Calculated properties

Within ωB97X-D3(BJ), the transition state of the gas-phase protolysis Hf(CH3O)2Cl2 + CH3OH → Hf(CH3O)3Cl + HCl (singlet path) is found to have a length of the forming H–Cl bond of 1.34 Å and a MBO of the forming H–Cl bond of 0.82.